Relaxed structures from a DFT study of one Kr atom in organosilicate glass (SiCOH) with one methyl group to each Si (modelled as Si22C22O33H66)

They can include metastable forms, forms that only their symmetry keeps from distorting, and reference structures, such as a clean host or a free molecule. Many lattices were held, and may come from another functional. Learned potentials proposed many of the starting structures, and made any amorphous part.

A cell of the film with one added Kr (22 C, 66 H, 1 Kr, 33 O and 22 Si atoms), relaxed in r2SCAN+rVV10:
144
Lattice="11.9226 0.101 -0.072 0.0994 11.7058 -0.0318 -0.0716 -0.0326 11.9666" pbc="T T T"
H 8.933 7.084 -0.034
O 4.485 4.938 0.179
O 2.167 3.674 0.342
O 0.788 1.388 0.351
H 4.699 9.38 0.635
O 4.485 2.403 0.68
H 5.356 7.748 0.692
Si 4.685 0.811 0.781
O 6.266 0.462 0.893
Si 9.805 10.618 0.94
O 10.437 0.362 1.049
Si 3.664 3.779 0.979
O 6.99 4.918 1.023
H 11.857 9.325 1.098
C 5.211 8.656 1.282
Si 11.679 1.297 1.523
H 2.657 6.891 1.474
H 10.478 8.312 1.537
H 6.197 9.059 1.524
C 10.903 9.315 1.638
H 8.283 7.667 1.742
H 1.936 8.484 1.718
H 0.273 5.544 1.803
O 8.391 10.684 1.75
O 11.099 2.771 1.865
O 3.945 0.272 2.12
H 8.527 2.096 2.15
Si 7.172 0.073 2.209
O 9.285 4.59 2.22
C 2.512 7.692 2.208
Si 7.83 5.294 2.348
C 8.026 7.104 2.641
H 11.116 9.487 2.698
Si 10.685 4.022 2.8
C 3.62 4.089 2.789
C 0.028 5.253 2.83
Si 4.145 8.356 2.753
H 1.203 11.228 2.781
C 7.958 1.565 2.917
C 0.625 0.477 3.05
H 3.226 5.076 3.045
H 1.911 7.298 3.029
H 7.103 7.526 3.037
H 4.644 4.038 3.178
H 7.207 2.259 3.307
H 3.015 3.331 3.301
H 0.953 4.937 3.32
H 11.584 6.245 3.281
O 6.24 11.112 3.265
H 1.411 1.162 3.385
H 8.813 7.279 3.383
Si 4.612 11.251 3.441
O 7.033 4.616 3.605
O 3.945 9.784 3.551
H 8.648 1.311 3.729
H 11.855 0.425 3.814
O 4.831 7.332 3.834
O 10.512 3.457 4.325
H 4.321 1.602 4.788
C 4.086 0.546 4.95
H 10.771 7.619 5.088
H 3.015 0.467 5.169
Si 7.123 4.869 5.212
Kr 1.347 9.121 5.222
Si 5.283 7.277 5.394
H 6.24 9.533 5.358
O 6.633 6.381 5.516
O 8.678 4.816 5.662
H 4.64 0.209 5.83
H 5.072 3.671 5.812
Si 10.026 3.92 5.805
H 6.473 2.585 5.858
H 9.226 7.472 5.951
C 6.127 3.598 6.092
C 10.302 7.638 6.076
C 5.677 8.939 6.086
O 4.1 6.503 6.215
H 8.971 1.784 6.414
H 4.772 9.492 6.359
O 11.146 4.904 6.463
H 10.453 8.636 6.5
H 11.878 11.734 6.808
C 9.693 2.465 6.877
H 1.717 11.697 6.938
H 6.31 8.822 6.972
H 10.598 1.898 7.1
H 6.203 3.742 7.175
Si 10.979 6.347 7.207
C 0.71 0.113 7.57
H 2.223 4.443 7.579
H 9.041 10.975 7.663
H 3.664 1.179 7.849
H 9.269 2.811 7.826
H 3.84 3.743 7.795
Si 3.9 6.216 7.807
H 0.671 1.154 7.909
O 0.521 6.614 7.875
C 3.174 4.552 8.111
H 4.605 11.379 8.225
O 2.952 7.384 8.419
O 1.008 9.139 8.413
O 9.954 6.147 8.461
O 5.356 6.364 8.525
C 4.188 0.645 8.647
C 8.726 11.043 8.71
Si 1.394 7.615 8.809
H 7.723 10.608 8.788
H 5.089 1.216 8.895
H 5.437 9.475 8.9
H 8.559 0.397 9.008
Si 0.839 10.649 8.963
O 7.707 7.385 9.089
H 2.98 4.416 9.181
O 10.025 8.593 9.42
Si 9.255 7.155 9.523
Si 6.173 7.258 9.613
H 5.63 3.545 9.726
H 11.273 2.787 9.818
H 0.31 4.169 9.771
C 5.457 8.934 9.849
Si 9.897 10.168 9.828
O 11.384 10.831 9.755
H 7.349 3.912 9.943
O 2.103 10.988 9.928
Si 3.106 0.466 10.126
H 4.428 8.885 10.218
O 2.339 1.887 10.347
C 11.852 3.516 10.397
C 6.423 3.657 10.473
C 1.197 7.32 10.617
H 6.049 9.515 10.563
H 1.379 6.274 10.889
H 6.567 2.695 10.975
O 6.192 6.45 11.022
H 0.205 7.607 10.977
H 11.164 4.009 11.091
C 9.413 6.446 11.21
H 1.935 7.93 11.152
H 9.016 5.428 11.262
O 3.992 0.079 11.437
Si 1.279 2.567 11.383
O 9.367 10.258 11.358
H 10.461 6.408 11.522
Si 5.979 4.983 11.679

A cell of the film (22 C, 66 H, 33 O and 22 Si atoms), relaxed in r2SCAN+rVV10:
143
Lattice="11.9226 0.101 -0.072 0.0994 11.7058 -0.0318 -0.0716 -0.0326 11.9666" pbc="T T T"
O 4.583 4.74 0
O 2.197 3.64 0.138
O 0.766 1.41 0.229
O 6.152 0.229 0.407
Si 4.565 0.592 0.472
O 4.397 2.193 0.523
Si 3.689 3.635 0.791
Si 10.055 10.597 0.814
O 7.007 4.585 1.066
H 3.013 8.721 1.113
O 8.446 10.628 1.097
O 10.543 0.364 1.177
H 4.609 7.956 1.188
H 3.153 6.972 1.358
Si 11.77 1.375 1.494
H 0.157 5.611 1.485
H 8.071 7.458 1.47
H 8.4 2.037 1.599
C 3.598 7.94 1.613
H 11.941 9.253 1.6
Si 7.272 11.613 1.626
H 10.44 8.329 1.72
O 11.136 2.835 1.797
O 4.056 11.646 1.797
C 10.878 9.322 1.858
O 9.312 4.634 2.305
C 7.843 1.472 2.351
Si 7.787 5.178 2.357
C 7.748 7.017 2.417
C 0.079 5.354 2.547
C 3.661 3.999 2.595
H 6.733 7.368 2.621
H 7.034 2.117 2.712
Si 10.778 4.107 2.733
H 3.311 5.015 2.8
O 6.365 10.837 2.755
H 1.351 11.375 2.776
H 1.072 5.055 2.893
H 10.799 9.575 2.922
C 0.834 0.663 2.995
H 4.68 3.93 2.992
H 11.707 6.358 3.021
H 3.025 3.3 3.148
H 1.673 1.334 3.203
H 8.523 1.282 3.19
H 8.394 7.401 3.215
Si 4.805 11.146 3.17
Si 3.649 8.258 3.431
O 7.042 4.526 3.659
O 4.066 9.821 3.701
H 1.222 8.491 3.829
H 0.211 0.619 3.894
O 4.82 7.328 4.102
H 5.066 1.675 4.168
O 10.783 3.594 4.284
C 2.054 7.978 4.323
H 1.814 6.911 4.38
C 4.621 0.734 4.506
H 3.583 0.936 4.791
H 11.525 7.556 5.157
Si 7.215 4.789 5.258
H 5.158 0.413 5.406
H 9.773 7.343 5.397
H 2.117 8.356 5.351
O 8.791 4.706 5.615
O 6.761 6.313 5.582
Si 5.401 7.196 5.618
H 6.381 9.432 5.621
Si 10.169 3.863 5.766
H 5.187 3.578 5.942
C 10.723 7.559 5.899
H 9.282 1.583 6.029
H 6.618 2.537 6.051
H 0.18 11.361 6.058
C 6.246 3.554 6.216
H 1.934 11.227 6.209
H 10.664 8.564 6.33
C 5.788 8.851 6.336
O 4.268 6.378 6.46
C 9.863 2.276 6.648
O 11.184 4.813 6.616
H 4.874 9.415 6.553
C 1.026 11.561 6.724
H 0.999 0.938 6.9
H 10.787 1.772 6.939
Si 11.001 6.315 7.228
H 6.328 3.775 7.285
H 6.374 8.75 7.255
H 3.736 1.181 7.559
H 9.29 2.47 7.562
H 2.256 4.38 7.817
H 3.879 3.699 8.037
Si 3.924 6.164 8.035
O 0.987 9.056 7.996
H 8.311 11.304 8.134
H 4.814 11.546 8.148
O 9.722 6.309 8.244
O 0.424 6.502 8.175
C 3.207 4.504 8.346
Si 0.841 10.64 8.309
C 4.211 0.773 8.457
O 2.902 7.337 8.498
H 4.982 1.482 8.779
Si 1.348 7.686 8.795
O 5.309 6.366 8.863
O 11.312 11.022 8.92
O 9.927 8.787 9.07
O 7.608 7.569 9.236
C 8.497 11.284 9.214
H 3.016 4.38 9.417
Si 9.209 7.352 9.379
H 5.202 9.486 9.412
O 2.016 11.041 9.36
H 5.971 3.689 9.518
H 8.49 0.614 9.592
Si 10.015 10.322 9.612
H 11.186 2.885 9.703
H 7.621 10.848 9.705
Si 2.98 0.488 9.799
H 0.205 4.284 9.769
Si 6.155 7.281 9.905
H 7.662 3.868 10.018
O 2.182 1.872 10.099
C 11.765 3.571 10.334
C 5.318 8.864 10.305
C 6.649 3.649 10.376
C 1.147 7.885 10.616
H 4.319 8.692 10.715
H 6.641 2.63 10.778
H 0.146 8.217 10.904
H 1.858 8.643 10.962
H 5.891 9.44 11.041
H 11.087 3.993 11.083
H 10.728 6.519 11.116
C 9.654 6.716 11.051
H 1.372 6.95 11.142
O 3.83 11.678 11.119
Si 1.222 2.571 11.215
O 10.236 10.229 11.219
H 9.127 5.783 11.276
O 6.384 6.394 11.253
Si 6.111 4.846 11.671
H 9.393 7.441 11.826

A cell of the film with one added Kr (22 C, 66 H, 1 Kr, 33 O and 22 Si atoms), relaxed in r2SCAN+rVV10:
144
Lattice="12.3945 -0.1529 0.0934 -0.1521 12.0076 0.1371 0.0972 0.1353 11.3159" pbc="T T T"
H 4.407 3.733 0.098
H 4.923 2.047 0.249
H 11.886 2.755 0.288
H 6.107 3.358 0.387
Si 0.117 5.268 0.447
H 1.127 0.746 0.527
H 11.032 10.792 0.453
C 5.357 11.08 0.461
Si 7.203 11.228 0.511
C 5.084 3.059 0.633
H 5.037 10.037 0.559
H 7.544 1.647 0.679
C 5.636 6.757 0.734
H 4.585 6.458 0.839
H 9.174 3.535 0.935
H 9.736 7.221 0.983
H 2.601 1.549 1.066
H 8.421 5.129 1.101
C 9.106 8.11 1.089
H 2.394 11.788 1.116
C 1.964 0.674 1.228
O 1.526 5.027 1.233
H 6.252 5.999 1.229
C 0.691 8.739 1.177
H 1.044 9.773 1.233
H 5.759 7.694 1.291
H 4.907 11.656 1.279
H 12.028 8.577 1.553
H 9.69 8.873 1.613
C 8.851 4.291 1.66
O 11.394 5.521 1.655
H 8.263 7.861 1.744
H 1.239 8.153 1.922
O 7.723 10.847 2.011
H 8.064 3.859 2.283
Si 4.753 3.184 2.439
H 3.8 8.971 2.526
O 3.301 3.85 2.715
Si 10.29 4.854 2.655
Si 2.137 4.959 2.725
H 9.183 1.541 2.772
Si 1.335 0.647 2.958
O 2.736 6.402 3.127
O 4.736 1.726 3.167
O 0.529 2.024 3.231
O 5.885 4.106 3.16
O 10.022 10.616 3.292
O 0.178 11.404 3.304
O 10.953 3.576 3.417
Si 8.495 11.199 3.386
C 8.646 1.006 3.562
H 7.623 1.399 3.606
C 3.905 8.92 3.615
H 11.637 8.087 3.723
O 1.015 4.55 3.815
O 9.909 5.983 3.76
H 4.895 9.312 3.869
O 2.556 0.48 4.027
Si 12.36 3.161 4.126
H 3.149 9.579 4.054
O 5.174 6.441 4.179
Si 3.72 7.177 4.171
Si 11.378 10.51 4.2
Si 3.937 1.19 4.498
H 9.149 1.252 4.503
Si 5.992 5.077 4.456
C 11.848 8.763 4.555
O 7.709 10.425 4.59
O 7.538 5.405 4.691
H 0.523 8.852 4.693
O 8.432 7.9 4.772
Si 8.846 6.339 4.935
H 5.213 11.216 4.916
C 5.018 0.026 5.414
O 3.539 2.468 5.431
H 11.298 8.39 5.424
Si 8.011 9.214 5.636
O 11.089 11.321 5.602
O 3.1 7.079 5.667
H 5.911 0.544 5.783
O 5.416 4.314 5.761
C 12.148 2.823 5.913
H 11.649 1.86 6.059
H 0.269 6.046 6.07
H 5.7 8.514 6.13
H 0.737 2.933 6.297
H 11.566 3.605 6.409
H 4.341 11.603 6.409
Si 4.162 3.551 6.474
C 9.5 6.014 6.624
O 9.281 9.64 6.564
C 6.558 8.882 6.702
H 8.74 0.663 6.791
O 2.998 4.639 6.776
H 9.72 4.951 6.764
H 10.409 6.584 6.833
Si 2.55 6.199 6.926
Si 10.276 10.871 6.946
C 0.724 6.336 7.022
H 3.696 9.548 7.085
H 0.434 7.371 7.238
H 6.25 9.776 7.253
H 8.759 6.301 7.38
H 6.815 8.125 7.449
C 9.464 0.27 7.513
H 10.108 1.096 7.834
H 0.313 5.707 7.819
H 4.752 1.602 7.85
H 2.116 9.742 7.868
C 4.753 2.686 7.999
O 11.362 10.32 8.021
C 3.191 9.634 8.051
Kr 1.609 0.87 8.157
H 6.318 5.717 8.234
H 5.771 2.995 8.252
O 3.256 6.779 8.27
H 3.542 10.545 8.546
H 8.752 11.924 8.525
H 4.115 2.901 8.861
Si 3.529 8.158 9.096
C 6.137 5.532 9.3
H 5.164 5.041 9.383
O 5.064 8.155 9.61
Si 11.3 9.8 9.562
H 6.906 4.838 9.658
O 9.955 8.909 9.748
O 0.221 9.03 9.68
H 0.537 3.607 10.124
O 7.635 7.769 10.067
H 7.678 1.384 10.271
H 11.22 3.89 10.349
Si 6.152 7.113 10.256
O 2.578 8.151 10.42
H 10.515 11.942 10.453
O 0.407 6.647 10.745
Si 8.669 8.821 10.741
C 11.3 11.231 10.73
H 12.257 11.756 10.684
Si 1.005 8.165 10.813
O 7.976 10.298 10.787
H 5.051 11.591 10.829
C 12.14 3.735 10.922
C 8.025 1.067 11.261
H 9.118 1.135 11.278

A cell of the film with one added Kr (22 C, 66 H, 1 Kr, 33 O and 22 Si atoms), relaxed in r2SCAN+rVV10:
144
Lattice="12.3945 -0.1529 0.0934 -0.1521 12.0076 0.1371 0.0972 0.1353 11.3159" pbc="T T T"
H 9.171 0.996 0.083
H 4.467 3.711 0.171
H 11.487 10.893 0.245
C 5.461 11.113 0.245
H 4.985 2.028 0.324
H 5.147 10.063 0.281
H 11.767 2.687 0.39
H 1.123 0.732 0.487
H 6.16 3.344 0.51
Si 0.037 5.194 0.517
Si 7.294 11.268 0.475
H 7.641 1.697 0.625
C 5.133 3.037 0.72
C 5.795 6.747 0.805
H 4.752 6.429 0.927
H 9.156 3.395 1.04
H 9.818 7.215 1.02
H 4.931 11.653 1.037
H 2.492 1.687 1.063
H 8.449 5.016 1.089
C 9.211 8.122 1.113
C 0.86 8.706 1.119
H 1.388 9.665 1.113
H 2.466 11.927 1.123
C 1.943 0.751 1.211
O 1.474 4.965 1.254
H 6.429 6.018 1.321
H 5.907 7.704 1.328
H 12.212 8.75 1.479
H 9.819 8.879 1.618
C 8.824 4.194 1.71
O 11.349 5.448 1.757
H 8.369 7.908 1.78
H 1.296 8.085 1.908
O 7.642 10.886 2.025
H 7.996 3.821 2.317
H 3.935 8.838 2.258
Si 4.732 3.153 2.513
O 3.262 3.802 2.727
Si 10.221 4.798 2.74
Si 2.1 4.913 2.742
H 9.131 1.581 2.834
Si 1.275 0.651 2.924
O 2.713 6.358 3.112
O 4.697 1.694 3.24
O 0.42 1.994 3.235
O 9.972 10.654 3.238
O 0.146 11.374 3.189
O 5.824 4.086 3.279
C 3.966 8.893 3.351
Si 8.446 11.225 3.388
H 11.515 8.06 3.474
C 8.596 1.023 3.607
O 10.881 3.575 3.591
H 4.943 9.301 3.635
H 7.572 1.412 3.667
H 3.191 9.598 3.674
O 0.976 4.508 3.828
O 9.754 5.958 3.77
O 2.474 0.471 4.017
Si 3.694 7.228 4.083
Si 11.355 10.465 4.087
Si 12.329 3.126 4.191
O 5.11 6.438 4.254
C 11.783 8.689 4.326
H 0.463 8.731 4.418
Si 3.834 1.184 4.541
H 9.099 1.24 4.556
Si 5.894 5.063 4.573
O 7.694 10.438 4.603
O 8.239 7.862 4.724
O 7.44 5.353 4.874
Si 8.734 6.335 4.973
H 5.029 11.173 5.119
H 11.254 8.29 5.196
O 3.389 2.478 5.428
C 4.867 0.048 5.545
O 2.996 7.358 5.545
O 11.14 11.2 5.54
Si 7.973 9.197 5.617
H 5.778 0.565 5.872
O 5.245 4.319 5.86
C 12.198 2.737 5.979
H 11.393 2.013 6.141
H 0.118 6.356 6.079
H 0.738 2.449 6.247
H 5.644 8.688 6.198
Si 3.848 3.681 6.418
O 2.71 4.837 6.357
O 9.335 9.492 6.462
H 11.992 3.634 6.572
C 9.518 6.15 6.628
H 4.173 11.725 6.573
H 9.987 5.168 6.739
Si 2.446 6.397 6.747
C 6.551 8.958 6.748
H 10.283 6.913 6.794
H 8.79 0.371 6.853
Si 10.369 10.679 6.88
C 0.649 6.673 6.983
H 0.423 7.73 7.156
Kr 7.874 2.99 7.291
H 3.858 9.671 7.33
H 6.344 9.856 7.34
H 8.778 6.261 7.429
C 9.564 0.021 7.542
H 6.765 8.152 7.457
H 10.175 0.88 7.834
H 0.259 6.106 7.835
O 11.487 10.058 7.884
H 2.2 9.671 7.953
C 4.006 3.034 8.134
O 3.323 6.729 8.08
C 3.254 9.59 8.237
H 3.176 2.347 8.335
H 4.942 2.491 8.3
H 6.55 5.585 8.359
H 8.906 11.645 8.574
H 3.945 3.851 8.858
H 3.495 10.436 8.89
Si 3.584 7.99 9.087
C 6.485 5.432 9.442
Si 11.449 9.702 9.473
H 5.646 4.759 9.624
O 5.11 7.93 9.615
O 0.343 8.909 9.645
H 7.398 4.921 9.767
O 10.079 8.888 9.776
O 7.701 7.849 10.093
H 0.075 11.946 10.134
H 7.953 1.392 10.24
H 0.42 3.507 10.217
Si 6.296 7.049 10.316
H 10.702 11.896 10.296
H 11.11 3.819 10.442
O 2.611 7.807 10.382
C 11.558 11.242 10.486
H 5.24 11.653 10.593
O 0.293 6.573 10.809
Si 1.057 8.015 10.799
Si 8.79 8.844 10.767
O 8.167 10.35 10.813
C 12.031 3.656 11.013
C 8.18 1.092 11.269

A cell of the film with one added Kr (22 C, 66 H, 1 Kr, 33 O and 22 Si atoms), relaxed in r2SCAN+rVV10:
144
Lattice="12.3945 -0.1529 0.0934 -0.1521 12.0076 0.1371 0.0972 0.1353 11.3159" pbc="T T T"
H 4.524 3.789 0.146
H 4.941 2.073 0.276
H 11.228 10.895 0.336
H 12.029 2.722 0.359
H 1.139 0.671 0.489
H 6.193 3.311 0.471
Si 0.162 5.257 0.477
C 5.295 11.019 0.478
Si 7.141 11.16 0.515
H 4.964 9.982 0.591
H 7.525 1.578 0.697
C 5.149 3.067 0.683
C 5.665 6.832 0.782
H 4.608 6.571 0.928
H 9.793 7.205 0.909
H 2.529 1.62 1.027
H 9.246 3.405 0.982
H 8.488 5.004 1.016
C 9.142 8.076 1.035
C 1.96 0.703 1.212
H 6.272 6.049 1.249
C 0.666 8.756 1.176
H 1.035 9.786 1.217
H 2.465 11.857 1.158
O 1.571 5.081 1.276
H 5.848 7.761 1.335
H 4.859 11.611 1.291
C 8.896 4.204 1.645
H 12.003 8.613 1.552
H 9.714 8.851 1.553
O 11.415 5.48 1.668
H 8.322 7.799 1.705
H 1.207 8.174 1.93
O 7.672 10.778 2.011
H 8.085 3.812 2.265
Si 4.777 3.171 2.482
H 3.886 8.926 2.517
H 9.204 1.492 2.692
O 3.337 3.869 2.732
Si 10.286 4.852 2.661
Si 2.175 4.978 2.767
Si 1.288 0.687 2.926
O 4.696 1.698 3.176
O 0.477 2.07 3.176
O 2.782 6.412 3.185
O 0.119 11.448 3.233
O 5.918 4.043 3.252
O 9.984 10.562 3.261
Si 8.467 11.171 3.362
C 8.657 0.985 3.493
H 7.645 1.404 3.534
O 10.944 3.657 3.553
C 4.038 8.895 3.601
O 9.822 6.048 3.655
H 11.598 8.067 3.688
O 1.05 4.554 3.849
H 5.05 9.26 3.804
O 2.477 0.521 4.032
H 3.321 9.588 4.056
Si 11.361 10.5 4.14
Si 12.377 3.18 4.162
Si 3.793 7.176 4.208
O 5.211 6.376 4.263
H 9.168 1.236 4.429
Si 3.87 1.207 4.508
C 11.89 8.765 4.476
H 0.583 8.864 4.506
Si 6.026 5.012 4.55
O 7.682 10.455 4.603
O 8.275 7.891 4.705
O 7.574 5.336 4.799
Si 8.825 6.374 4.895
H 5.031 11.168 5.003
O 3.489 2.517 5.407
H 11.435 8.412 5.406
C 4.926 0.044 5.454
Si 7.966 9.208 5.61
O 11.072 11.292 5.551
H 5.87 0.532 5.722
O 3.147 7.154 5.695
C 12.229 2.741 5.937
O 5.446 4.249 5.857
H 11.592 1.858 6.045
H 0.301 6.108 6.062
H 5.647 8.614 6.207
H 0.822 2.656 6.253
Si 4.117 3.551 6.5
H 11.803 3.558 6.526
C 9.642 6.181 6.528
O 9.304 9.549 6.478
H 4.282 11.725 6.511
H 10.086 5.187 6.628
H 10.43 6.922 6.681
C 6.55 8.927 6.74
H 8.729 0.565 6.764
O 3.017 4.707 6.786
Si 2.575 6.268 6.94
Si 10.277 10.789 6.885
C 0.748 6.409 7.015
H 0.459 7.448 7.213
H 3.704 9.685 7.172
H 8.918 6.31 7.341
H 6.314 9.822 7.325
C 9.45 0.158 7.482
H 6.808 8.14 7.457
H 10.097 0.977 7.81
H 5.315 1.849 7.78
H 0.326 5.794 7.816
H 2.089 9.787 7.896
O 11.385 10.233 7.937
C 4.543 2.591 8.013
C 3.16 9.721 8.119
H 6.23 5.665 8.316
O 3.264 6.858 8.286
H 3.659 2.049 8.367
H 8.738 11.806 8.491
H 3.451 10.633 8.652
H 4.914 3.213 8.829
Kr 8.944 3.519 8.797
Si 3.521 8.228 9.133
H 4.911 5.235 9.405
C 5.955 5.56 9.373
Si 11.3 9.784 9.499
O 5.056 8.235 9.656
O 9.927 8.94 9.7
O 0.195 8.994 9.674
H 6.578 4.777 9.811
O 7.633 7.722 10.036
H 0.676 3.582 10.195
H 7.548 1.316 10.292
Si 6.119 7.155 10.285
H 11.341 3.796 10.39
H 10.483 11.924 10.375
H 12.25 11.856 10.382
O 2.565 8.176 10.452
C 11.342 11.278 10.584
Si 8.658 8.792 10.707
O 0.415 6.633 10.764
Si 0.987 8.161 10.824
O 7.913 10.241 10.782
H 4.988 11.522 10.843
C 12.258 3.691 10.976
H 9.046 1.057 11.202
C 7.954 0.996 11.257

A cell of the film with one added Kr (22 C, 66 H, 1 Kr, 33 O and 22 Si atoms), relaxed in r2SCAN+rVV10:
144
Lattice="12.3945 -0.1529 0.0934 -0.1521 12.0076 0.1371 0.0972 0.1353 11.3159" pbc="T T T"
H 4.658 3.87 0.097
H 5.012 2.141 0.214
H 0.019 2.781 0.44
Si 0.159 5.205 0.448
H 11.17 10.836 0.373
C 5.382 11.203 0.449
H 1.192 0.547 0.478
H 6.292 3.334 0.493
Si 7.23 11.287 0.492
C 5.232 3.119 0.65
H 5.031 10.172 0.568
H 7.644 1.687 0.68
C 5.586 6.877 0.742
H 4.538 6.58 0.878
H 9.613 7.173 0.913
H 2.635 1.437 0.979
C 9.027 8.091 1.032
H 9.061 3.398 1.09
C 2.01 0.567 1.204
H 6.216 6.12 1.22
C 0.537 8.634 1.165
H 0.861 9.677 1.235
H 2.464 11.674 1.196
H 8.25 4.952 1.336
O 1.544 5.255 1.299
H 5.728 7.817 1.288
H 4.953 11.807 1.258
H 11.875 8.434 1.539
O 11.325 5.354 1.565
H 9.648 8.82 1.562
H 8.178 7.875 1.689
C 8.784 4.141 1.844
H 1.104 8.058 1.905
O 7.742 10.868 1.984
Si 4.763 3.212 2.425
H 3.748 8.923 2.5
H 8.098 3.683 2.557
O 3.245 3.764 2.563
Si 10.281 4.795 2.68
Si 2.19 4.967 2.742
H 9.285 1.52 2.781
Si 1.347 0.66 2.918
O 0.536 2.054 3.111
O 4.78 1.749 3.15
O 5.769 4.212 3.218
O 2.917 6.317 3.217
O 10.037 10.571 3.259
O 0.183 11.43 3.307
Si 8.523 11.191 3.36
C 8.721 0.992 3.555
H 7.707 1.409 3.586
O 10.983 3.613 3.555
C 3.966 8.922 3.573
O 9.915 6.035 3.67
H 11.671 8.077 3.745
H 4.983 9.308 3.704
O 1.075 4.539 3.831
O 2.556 0.552 4.009
Si 0.035 3.292 4.039
H 3.269 9.617 4.055
Si 3.798 7.215 4.243
Si 11.388 10.505 4.18
O 5.261 6.518 4.412
H 9.212 1.214 4.508
Si 3.945 1.25 4.475
Si 6.022 5.099 4.548
C 11.897 8.773 4.556
O 7.708 10.438 4.557
O 7.597 5.35 4.682
O 8.351 7.894 4.696
H 0.579 8.88 4.667
Si 8.862 6.362 4.865
H 5.11 11.216 4.973
C 4.995 0.087 5.429
O 3.553 2.566 5.361
H 11.375 8.412 5.447
Si 7.98 9.206 5.586
O 11.054 11.315 5.571
H 5.935 0.573 5.717
O 3.061 7.218 5.688
C 12.313 2.66 5.898
O 5.501 4.291 5.856
H 11.645 1.799 6.002
H 0.253 6.044 6.045
H 5.625 8.683 6.109
H 0.906 2.527 6.18
H 11.935 3.48 6.515
Si 4.155 3.596 6.471
C 9.563 6.099 6.537
O 9.277 9.581 6.499
H 4.339 11.756 6.476
O 3.042 4.746 6.723
H 9.902 5.066 6.667
C 6.53 8.925 6.673
H 8.665 0.559 6.769
H 10.396 6.767 6.767
Si 2.529 6.28 6.913
Si 10.248 10.824 6.903
C 0.698 6.345 6.998
H 0.373 7.368 7.219
H 3.642 9.733 7.203
H 8.783 6.288 7.284
H 6.326 9.803 7.295
H 6.732 8.095 7.358
C 9.408 0.195 7.487
H 10.031 1.043 7.791
H 5.286 1.862 7.766
H 0.309 5.702 7.794
H 1.98 9.744 7.822
C 4.544 2.635 7.993
O 11.348 10.265 7.961
C 3.035 9.728 8.113
H 6.183 5.775 8.252
O 3.192 6.866 8.274
H 3.641 2.129 8.352
H 8.717 11.84 8.507
H 3.245 10.645 8.675
H 4.939 3.249 8.803
Si 3.423 8.238 9.123
H 4.901 5.272 9.348
C 5.933 5.633 9.309
Si 11.262 9.767 9.507
O 4.962 8.282 9.629
O 0.138 8.945 9.648
H 6.59 4.859 9.714
O 9.89 8.921 9.7
Kr 9.555 5.157 9.824
O 7.534 7.846 10.007
Si 6.047 7.22 10.248
H 7.823 1.448 10.269
H 1.011 3.501 10.345
H 11.634 3.399 10.445
H 10.489 11.905 10.4
O 2.486 8.141 10.454
H 12.251 11.79 10.457
C 11.323 11.234 10.626
O 0.34 6.552 10.687
Si 8.606 8.849 10.695
Si 0.902 8.085 10.797
O 7.961 10.346 10.757
H 5.083 11.707 10.811
C 0.129 3.683 10.97
C 8.124 1.105 11.265
H 9.217 1.133 11.321
